Crystal, Space group, Case, Method, Remark, Result
α-quartz SiO2, P3221, "B on Si's site next to interstitial Li, charge 0, atom: Li with 4 O at 1.87 to 2.05 Å and 1 B at 2.42 Å, part of the defect", HSE06 ΔSCF on r2SCAN geometries, "such values missed their lab check, which had only other elements", Li 1s BE shift referenced to the Li_i defect with charge +1 -1.53 eV
β-Si3N4(0001) terminated with 6.0 NH2/nm² and 6.0 NH/nm², -, "etch step (*N)2(*NH)Si(NH2) + HCl(g) + H2O(g) → (*N)2(*NH)SiCl + H2O(g) + NH3(g) (HCl replacing NH2, with H2O as the proton's relay), surface area of 1.50 nm² per cell", r2SCAN+rVV10, the saddle covers only a later part of the step, Bader charge on the reacting Si atom in the transition state 3.01 e; Bader charge on the reacting N atom in the transition state -1.14 e; Bader charge on the reacting Cl atom in the transition state -0.73 e; Bader charge on the reacting O atom in the transition state -1.20 e
Al3Zr, Pm-3m, Al on Zr's site paired with one Zr vacancy, r2SCAN + transition-state theory with r2SCAN vibrations, this method missed its lab check on diffusion in compounds, base-10 logarithm of the defect diffusivity in cm²/s at 300 °C -31.7
O vacancy near the amorphous SiO2/amorphous InGaZnO4 interface, -, 2.2 Å into the a-InGaZnO4 from interface 2, TASK, one site in one model; the glass itself may hold the carrier; the defect moves or rebonds away from this site; an unsure charge correction; a lower structure may be missing; the same calculation in HSE06 missed its lab check, "Et − Ev (+2/0), a-InGaZnO4 2.05 eV"
diamond cubic Si, Fd-3m, "Co interstitial neighboring an In substitutional (Co_{i}–In_{Si}), charge-state-specific ground-state geometry", r²SCAN, -, lowest principal elastic dipole moment at charge 0 (positive sign: defect expands the lattice) 6.4 eV; median of the three elastic dipole tensor eigenvalues for the defect with charge 0 (positive when the crystal tends to expand) 6.4 eV; largest eigenvalue of the defect force-dipole tensor at charge 0 (positive when the defect expands the lattice) 10.6 eV
PH3 on the bare rhodium (111) surface, -, "intact molecule, surface coverage 1.01 nm^-2", r2SCAN+rVV10, "at best metastable, as a reacted form is lower in r2SCAN+rVV10", "E_def,surf 0.10 eV; energy cost of distorting the adsorbate from its free geometry to its adsorbed geometry 0.06 eV; adsorbate-slab interaction energy, excluding deformation energies -2.12 eV; non-local van der Waals contribution to the adsorption energy -0.24 eV; ΔE_ZPE on adsorption 0.09 eV; harmonic wavenumber of the highest-frequency adsorbate mode 2404 1/cm"
Ge, Fd-3m, [100] tensile deformation with full transverse and shear relaxation, r²SCAN, -, dilatation at 30% applied strain in tension 16.4 %
pristine am-InGaZnO4 surface, -, "C atom (bonded to 3 H and C; C-C 1.53 Å; 0.3 Å below the adsorbate-free surface's top heavy atom) of intact adsorbed GaEt3, at a coverage of 0.86/nm²", HSE06 ΔSCF on r2SCAN+rVV10 geometries, "not checked against measurements; one small patch, and a learned potential made the glass; partly dissociated, with a bond stretched by over 18%; at best metastable, as a reacted form is lower", BE(C 1s) − BE(C 1s of C bonded to 3 H and C in gaseous GaEt3) 0.01 eV